First-principles data

| Formula | Space group | System | Method | Remark | Result |
|---|---|---|---|---|---|
| (100) CaRuRhC₂ surface | I4̄m2 | thickness t = 11.1 Å | HSE06 hybrid DFT | doubtful: it includes the strain energy of another functional's geometry | surface energy 1.31 J/m2 |
| MgTaRu₂ | Fm3̄m | - | MN12-SX | - | DOS within ~0.4 eV of E_F 0.528 states/eV per atom |
| Hf₂TaSe₃Te₃ | P3m1 | neutral antisite tantalum on the hafnium sublattice (next to 6 Te), 36 atoms per supercell | r2SCAN+rVV10 | - | DOS within ~0.4 eV of E_F 0.364 states/eV per atom |
| (100) Zr₂WGe₂ surface | P4/mbm | thickness t = 13.6 Å | BLYP | - | vacuum work function 3.62 eV |
| ordered Hf₀.₅Zr₀.₅W₂O₈ | C2/m | - | HSE06+D3(BJ) | doubtful: it includes the strain energy of another functional's geometry | enthalpy of mixing ΔH_mix from the C2/m end members ZrW₂O₈ and HfW₂O₈ 0.080 meV per atom |
| (001) Pd₆Au₅Al surface | Immm | thickness t = 6.2 Å | r2SCAN meta-GGA | - | surface energy 1.25 J/m2 |
| TiCu₃Zn₄ | P4/mmm | iron substitutional on copper (site 3 of 3), 1 out of 12 | BEEF-vdW | - | DOS within ~0.4 eV of E_F 0.564 states/eV per atom; spin polarisation near the Fermi level -9.61 %; net μ_spin per cell 3.831 μB; largest local magnetic moment (spin contribution) 2.501 μB |
| Mn₃Fe₃Co₂Ni₂ | P4mm | - | r2SCAN meta-GGA | doubtful: it includes the strain energy of another functional's geometry | E_form 0.19 eV atom⁻¹ |
| TiNb | P4/nmm | - | MGGAC | - | calculated band gap 0.00 eV |
| (001) Mo₅Al₃ surface | I4/mcm | thickness t = 11.1 Å | HSE06 hybrid DFT | doubtful: it includes the strain energy of another functional's geometry | surface energy 2.49 J/m2 |
| NiAu₄Ag | P4/mmm | neutral interstitial helium atom, 24-atom host supercell, chemical potentials taken from the elemental phases | PET-OMAD-S (machine-learned potential) | - | E_f 4.06 eV |
| Pd₂Ag₇ | P3̄1m | - | PET-OMat-S (machine-learned potential) | - | V/N 17.1 A^3/atom |
| PtPb2 | I4/mcm | (100) surface, 13.9 Å film | DFT (PBEsol) | - | vacuum work function 3.72 eV |
| FeCoAs4 | P2/m | neutral Co vacancy, 24-atom cell | r2SCAN meta-GGA | - | DOS within ~0.4 eV of E_F 0.283 states/eV per atom; spin polarisation near the Fermi level 6.54 %; net μ_spin per cell 2.645 μB; largest local magnetic moment (spin contribution) 0.947 μB |
| NpSb2 | Cmce | (110) surface, 4.3 Å film | SevenNet-l3i5 (machine-learned potential) | - | surface energy 0.47 J/m2 |
| Ca₂Bi₂O₇ | Imma | titanium substitutional on bismuth (site 2 of 2), 1 out of 8 | r2SCAN meta-GGA | - | largest local magnetic moment (spin contribution) 0.184 μB |